Computed values

TaNi4P2 (P42/mnm), neutral Ni vacancy, 28-atom cell | r2SCAN | density of states within about 0.4 eV of the Fermi energy 0.625 states/eV per atom